Calculated properties

a (111)-oriented Ta10C9 surface (#12) was studied in r²SCAN, where its E_vac − EF equals 3.78 eV.
CsTl(SeH)2 (#87) was studied in r²SCAN+rVV10, where its theoretical band gap Eg equals 2.14 eV.